Calculated properties

When HCHO* on Al/Cu-terminated η2-CuAl(001), Miller indices in the b < c < a setting is calculated with r²SCAN+rVV10//rev-vdW-DF2 (remark: the same calculation in rev-vdW-DF2 missed its lab check on binding energies), the harmonic Gibbs free energy of adsorption at 10 Pa and 200 °C is -0.95 eV, the harmonic Gibbs free energy of adsorption at 10 Pa and 300 °C is -0.70 eV and the harmonic Gibbs free energy of adsorption at 10 Pa and 400 °C is -0.44 eV. When a 6-atom niobium cluster supported on hydroxylated α-Al2O3(0001) bearing 15.3 bridging OH per square nanometre (lowest-energy 3D or upright configuration) is calculated with r²SCAN+rVV10 (remark: may include a change of the surface itself), the min. d(Nb–Nb), intracluster is 2.30 Å, the shortest adsorbate–O(surface) distance is 2.29 Å, the sum of the Bader charges of the cluster atoms is 0.42 e, the sum of the Hirshfeld spin moments of the cluster atoms is 1.9 Bohr magnetons and the energy to detach the cluster from the support with its shape held frozen (positive if bound) is 3.43 eV. When a free-standing (100) nanofilm (thickness 0.51 nm) of ScAl intermetallic (Pm-3m) (3-atomic-layer slab, Al termination on both surfaces, 300 K, current ∥ [011]) is calculated with r²SCAN (remark: not checked against measurements; another spin state competes), the width-normalized ballistic conductance is 5.24 G₀/nm, the ballistic conductance normalised to cross-sectional area is 0.802 ×10¹⁵ S/m², the ballistic G/A as a fraction of the bulk value is 2.07 and the conductivity relative to bulk at the same constant relaxation time is 2.27. We ran r²SCAN on HSE06 geometries on an As_{C}-C_{i} pair in diamond (carbon) (charge 0, spin 1/2, about Cs symmetry, nucleus: C with 4 C at 1.45 to 1.58 Å, 2.22 Å from the atom with the most spin, mean of 2 alike) (remark: its atoms moved far from the named sites) and found that its Voronoi spin population of the atom is 0.042 electrons. When the band of the antisymmetric deformation of CH3 bonded to C (6 modes per cell) at the reacting site after the step O-H* + Hf(OEt)4 → O-Hf(OEt)3* + EtOH on low-cristobalite SiO2(101) (single-silanol coverage: 4.9 nm⁻²) (simulation cell of 1.6 nm²) is calculated with PBEsol (remark: not checked against measurements; the product may have lower forms; rough, from few k-points), the sum of the two in-plane components of the infrared intensity per cell is 21 km/mol. We ran r²SCAN+rVV10 on the band of the antisymmetric C-H stretch of CH3 bonded to Al (2 modes per cell) at the reacting site after the step AlMe3 → AlMe2* + Me* on bare (111)-oriented Rh (simulation cell of 1.0 nm²) (remark: not checked against measurements; the product may have lower forms) and found that its integrated IR absorption intensity per cell, polarised along the surface normal is 0.6 km/mol. We ran LDA on rock-salt MgO:Sc,Li with 1 Sc_Mg and 1 Li_Mg in 16 formula units (stress-free I4/mmm structure, most stable ordering found, pseudocubic frame with a ≤ b ≤ c) (remark: the same calculation in r2SCAN+rVV10 missed its lab check) and found that its soft phonon frequency for polarization along a is 357 cm^-1, its soft-mode wavenumber along b is 357 cm^-1, its c-axis soft-mode frequency is 350 cm^-1, its fractional soft-mode contribution to ε_ion along a is 0.13, its soft-mode fraction of the ionic dielectric tensor component ε_ion,bb is 0.13 and its soft-mode fraction of the ionic dielectric constant along c is 0.27. When Ir(PF3)4(ads) on N-precovered Ir(111) with an N areal density of 3.7 × 10^14 cm⁻² (A = 1.61 nm²) is calculated with RPBE//rev-vdW-DF2 (remark: the same calculation in rev-vdW-DF2 missed its lab check on clean surfaces; an adsorbed state may be short-lived; it binds differently on the clean surface), the weakening of adsorption relative to the clean surface (positive if weaker) is -0.07 eV. When a C atom (bonded to 3 H and C; one of 9 alike) of intact adsorbed Ta(NtBu)(NEt2)3 on bare Pnma-NiSi(010) (shortest cell edge along b) (θ = 0.44 nm⁻²) is calculated with r²SCAN+rVV10 (remark: the thin slab distorts; the surface is metastable, as it has a lower form), the bonded C–H distance is 1.09 Å, the C-C bond distance is 1.52 Å and the perpendicular height above the outermost heavy atom of the adsorbate-free substrate is 4.9 Å. We ran r²SCAN + T-matrix on interstitial O in AlSb (F-43m) (neutral) (remark: not checked against measurements; rough, as an atom is too loosely held to be harmonic) and found that its first (lowest) phonon-scattering resonance frequency, from phase shifts, whether sharp or broad is 0.76 THz. When a Zn_{Ga}-Li_{i} pair in monoclinic gallium sesquioxide (charge +1, spin 1/2, on the Ga site with 4 O at a mean 1.84 Å, about C1 symmetry, nucleus: Ga with 4 O at 1.82 to 1.88 Å, 3.12 Å from the atom with the most spin) is calculated with HSE06, the ⁶⁹Ga quadrupolar coupling constant CQ is 22.6 MHz, the asymmetry parameter of the electric-field-gradient (EFG) tensor is 0.82, the Voronoi spin population of the atom is -0.004 electrons, the atomic s spin population ρs (PAW sphere) is -0.002 electrons, the l = 1 component of the spin population in the atom's PAW sphere is -0.004 electrons and the atomic d spin population ρd (PAW sphere) is 0.001 electrons. We ran r²SCAN + transition-state theory with a kT/h prefactor on a Si dangling bond (backed by one Ge, one O and one Si) near the interface of SiO2 on Si0.5Ge0.5(001) strained to Si (0.7 Å into the Si0.5Ge0.5 from interface 2, total charge 0, reaction: Si-H → bare Si + H on a nearby anion) (remark: one path at one site in one model; the same calculation in HSE06 missed its lab check) and found that its order of magnitude, log10(k/s⁻¹), of the forward rate with zero-point vibrational energy correction at 125 °C is -26.5, its order of magnitude, log10(k/s⁻¹), of the forward rate with zero-point vibrational energy correction at 400 °C is -10.1, its log10(k_rev/s⁻¹) with zero-point energy correction at 125 °C is 8.1 and its log10(k_rev/s⁻¹) with zero-point energy correction at 400 °C is 10.3. We ran r²SCAN+rVV10 on the band of the antisymmetric C-H stretch of CH2 bonded to C and Ru (2 modes per cell) at the reacting site after the step Ru(dmbd)(CO)3 → Ru(dmbd)(CO)2* + CO (dmbd = 2,3-dimethylbutadiene) on NH2/NH-terminated β-Si3N4(0001) (6.0 NH2 nm⁻², 6.0 NH nm⁻²) (simulation cell of 1.5 nm²) (remark: not checked against measurements; the product may have lower forms) and found that its integrated IR absorption intensity per cell, polarised along the surface normal is 4.0 km/mol. When an Al_{Zr}-Ta_{Hf} pair in ordered Hf0.5Zr0.5O2 (Pc) (polar orthorhombic phase, Hf and Zr in alternate (001) planes, charge +1, spin 1/2, about C1 symmetry, nucleus: Zr with 7 O at 2.04 to 2.30 Å, 3.67 Å from the atom with the most spin) is calculated with DD-PBE0 on HSE06 geometries (remark: hardly checked against measurements for such a metal; a lower, rearranged state exists; the isotropic part is numerically unsure by about 3 MHz; the isotropic part lacks core polarization), the isotropic ⁹¹Zr HFCC is 2.83 MHz. We ran PBEsol ΔSCF on r²SCAN+rVV10 geometries on an N atom (bonded to N and C, and to Ge of the surface) of intact adsorbed benzotriazole on p(2×2) asymmetric-dimer reconstruction of clean Ge(100) (θ = 0.78 nm⁻²) (remark: its lab check passed, but had no case like this; less sure, as electrons probably drifted into a level that the hole pulls down) and found that its N 1s binding energy (referenced to the vacuum level of the adsorbate-free surface, calibrated to one measured line) is 405.71 eV. We ran PBEsol on HSE06 geometries on a Cr_{Zr} center in monoclinic zirconium(IV) oxide (charge 0, spin 1, about C1 symmetry, nucleus: O with 3 Zr at 2.06 to 2.15 Å, 2.8 Å from the atom with the most spin) and found that its ¹⁷O Fermi contact term is -2.83 MHz, its anisotropic ¹⁷O hyperfine coupling constant b (A∥ = a + 2b) is -1.15 MHz, its ¹⁷O quadrupole coupling constant is 1.76 MHz and its Voronoi spin population of the atom is 0.011 electrons. We ran r²SCAN on a H_{i}-H_{i} pair in cubic gallium(III) antimonide (charge 0, C1 but nearly Cs symmetry, local vibrational mode: the 2nd highest of 4, mainly a rattling of the whole H2 molecule) (remark: less sure, as it changed much with one k-point) and found that its fraction of the mode's kinetic energy on one of the two H atoms of the defect is 0.55, its fraction of the mode's kinetic energy on the other of the two defect H atoms is 0.44 and its vibration angle from a ⟨111⟩ direction for one of the two defect H atoms is 16 degrees. When reaction of aqueous HF with the B(NH2)(OH)–NHB(NH2)2 cluster (BN model) breaking the B–N bond (associative pathway, 3 additional explicit waters, etchant concentration 1 mol/L) is calculated with ωB97M-V/SMD//B3LYP-D4 (remark: this method missed its lab check), the electronic energy of adduct INT3 minus the sum of the electronic energies of the isolated reactants is -64.0 kJ mol⁻¹, the ΔE_elec of TS4 (B–N cleavage) vs. separated reactants is -40.8 kJ mol⁻¹ and the ΔEel(separated reactants → product complex) is -129.8 kJ mol⁻¹. When Y-substituted Pbca ZrO2 (antipolar orthorhombic), Y/(all cations) = 12.5%, compensating O vacancy site fraction = 3.12% (epitaxially strained to the (001) plane of the polar phase at +2% biaxial strain, in its own lowest-energy orientation, single Zr28Y4O62 SQS) is calculated with LDA (remark: not checked against measurements), the shortest axis of the pseudocubic unit cell is 4.962 Å, the length of the middle pseudocubic axis is 5.157 Å and the long-axis lattice parameter of the pseudocubic cell is 5.324 Å. When a-In-Mg-Zn-O (In:Mg:Zn = 3:1:2) containing an H_i defect (site mean) is calculated with HISS (remark: a learned potential made the glass; not checked against measurements; in r2SCAN it would probably ionise first at some sites), the minimum one-step diffusion barrier for H hopping between metal neighbors in the -1 charge state is 0.78 eV. We ran rev-vdW-DF2//r²SCAN+rVV10 on the reaction O-H* + O-BCl2* → (O)2BCl* + HCl (later ligand exchange; following O-H* + BCl3 → O-BCl2* + HCl; the grafted B is bonded to two O of the surface) on hydroxylated monoclinic HfO2(001), with 7.6 bridging OH per nm² (1.06 nm² cell) (remark: r2SCAN+rVV10 missed its lab check on barriers; a lower path may exist; the path ends above the lowest product, and the step's own rise may be far lower; the products lie above the transition state; the saddle covers only part of the step) and found that its overall ΔE‡ including the desorption step (greatest rise from any state to any that follows it) is 1.56 eV. We ran RPBE//rev-vdW-DF2 on H2(ads) on I-precovered Mo(321) with an I areal density of 6.3 × 10^14 cm⁻² (A = 1.11 nm²) (remark: the same calculation in rev-vdW-DF2 missed its lab check on clean surfaces; an adsorbed state may be short-lived; it may split as it lands; it binds differently on the clean surface) and found that its weakening of adsorption relative to the clean surface (positive if weaker) is 0.28 eV. We ran LDA on r²SCAN+rVV10 geometries on a shorted capacitor of polar (Pca21) Hf0.5Zr0.5O2 (001) between Si-ended CoSi2(001) electrodes (8 cation planes thick, ordered alloy, fluorite-type CoSi2 strained to fit the film, abrupt single-domain model, polarization counted from cubic fluorite, with 1/2 O added for each outermost cation at its top interface, polarized toward the top interface) (remark: not checked against measurements; the electrode is strained by up to 5.1%) and found that its out-of-plane electric field in the film (negative when opposite to the polarization) is -1.9 MV/cm. When a freestanding anatase-phase (I41/amd) TiO2 nanosheet with (101) faces and 6 cation layers (2 Nd_Ti and 1 V_O in a bare 2×1 cell of 39 Å², dopants in the first subsurface cation layer) is calculated with one-shot HSE06 on r²SCAN+rVV10 orbitals and geometries (remark: not checked against measurements; includes a move of the O vacancy to the surface; the k-mesh can miss a band edge; 4f levels left out), the ionization energy (IE) on the side nearer the dopant atoms is 8.15 eV and the ionization potential on the side away from the dopants is 8.39 eV.